With hybrid DFT (HSE06), we obtain for a carbon divacancy (V_C–V_C) in 4H-silicon carbide (4H polytype, charge -1, spin 1/2, on the quasi-cubic site of C and the quasi-cubic site of C, about C1 symmetry, nucleus: C with 4 Si at 1.88 to 1.90 Å, 1.88 Å from the atom with the most spin) an A(¹³C) principal value (smallest in magnitude) of 14.1 MHz, an intermediate-magnitude principal value of the ¹³C hyperfine tensor of 14.8 MHz, a principal ¹³C hyperfine coupling constant of largest magnitude of 25.0 MHz and a core-polarization correction to the ¹³C Fermi-contact hyperfine coupling of -2.80 MHz.